{"compound": "amorphous SiO₂ surface bearing 4.1 OH groups per nm²", "system": "reaction [C2H3O2]* + HfCp2Me2 → Me* + [C2H3O2]Hf(C5H5)2Me (HfCp2Me2 = bis(cyclopentadienyl)dimethylhafnium) at a full inhibitor layer of acetic acid (bound by AcOH + OH* → C2H3O2* + H2O; 3.4 per nm²), 1.45 nm² cell", "method": "r2SCAN+rVV10", "remark": "not checked against measurements; one patch of a glass that a learned potential made; the separated products may be too high; the slab has a lower form", "E(separated products) − E(separated reactants) [eV]": -0.89}
{"compound": "one HF molecule on free-standing graphene with a divacancy", "method": "r2SCAN+rVV10", "remark": "r2SCAN+rVV10 missed its lab check on the few such cases measured; bonds of the sheet break open; one such state, which may not be the lowest", "energy relative to the free gas (dissociated and chemisorbed) [eV]": -1.34}
{"compound": "amorphous InGaZnO4", "system": "O atom (bonded to 1 Ga and 2 Zn at 1.86 to 2.06 Å), defect-free, quenched sample 4", "method": "LAK on r2SCAN geometries", "remark": "such values missed their lab check; a learned potential made the glass", "C_Q(¹⁷O) [MHz]": 3.08}
{"compound": "Ru", "space_group": "P63/mmc", "system": "Br trapped at a vacancy, Br next to 12 Ru", "method": "r²SCAN", "ħω_min of the three Br normal modes (frozen host) [meV]": 11, "second-lowest of the three local vibrational mode energies of Br (host atoms fixed) [meV]": 11, "highest Br vibrational frequency ħω in the rigid-lattice approximation [meV]": 15}
{"compound": "amorphous-phase HfSiO₄", "system": "reaction Hf-O + NH3 → Hf-NH2 + H-O of one molecule with one Hf-O bond, at one 2.07 Å bond picked as typical, with the attacked Hf bonded to 6 O, and the leaving O to 1 Si and 2 Hf at angles of 100° and 141° to the bond", "method": "rev-vdW-DF2 on r2SCAN+rVV10 geometries", "remark": "the same calculation in r2SCAN+rVV10 missed its lab check on reaction energies; a learned potential made the glass; other bonds change too; the search is unsure in glasses with a metal; the attacked bond doesn't fully break", "overall reaction energy from the free gas molecule and guest-free glass to the product (negative if downhill) [eV]": 0.70}
{"compound": "Pt", "space_group": "Fm-3m", "system": "adsorbed atomic H on the (111) surface, unreconstructed, with the B step (close-packed, with a triangular microfacet), on the vicinal (332) surface with terraces 12.8 Å wide, one H per 8.3 Å of step, with H in the terrace's middle, in an fcc hollow, bonded to 3 Pt of the terrace", "method": "r2SCAN+rVV10 on rescaled PBEsol geometries", "remark": "not checked against measurements", "ΔE vs. lowest-energy terrace site [eV]": 0.10}
{"compound": "aqueous [Hg(C2H3N3)(H2O)5]²⁺", "system": "octahedral, singlet, ligand bound by 1 ring N, protonated at ring N; ligand, in any protonation state: 1,2,4-triazole", "method": "B3LYP-D4/C-PCM with no outer waters", "oxygen–hydrogen bond length for the most positive hydrogen [Å]": 0.973, "vibrational ZPE [kJ mol⁻¹]": 474.7, "ligancy of Hg": 6}
{"compound": "amorphous In-Ga-Zn-O (In:Ga:Zn = 2:1:1)", "system": "O atom (neighbours Ga at 1.86 Å (which has 3 O), Zn at 2.02 Å (4 O), In at 2.20 Å (6 O), Zn at 2.37 Å (6 O); 3.02 Å from the defect) at an O vacancy (charge +1; the missing O was bonded to 1 Ga and 2 Zn; nearest metals Ga at 1.8 Å, Zn at 2.0 Å, Zn at 2.8 Å, Zn at 3.0 Å and Zn at 3.3 Å)", "method": "r²SCAN", "remark": "not checked against measurements; a learned potential made the glass; this form is never the stable one in HSE06", "oxygen-17 isotropic hyperfine coupling (HFC) [MHz]": -40.1, "smallest-magnitude principal component of the oxygen-17 hyperfine interaction [MHz]": -28.7, "¹⁷O hyperfine coupling Ayy (intermediate-magnitude principal value) [MHz]": -28.8, "¹⁷O hyperfine principal value (largest in magnitude) [MHz]": -63.0}